DFT results

Ti3CuO [Cmcm] by linear response in r2SCAN → λe-ph 0.58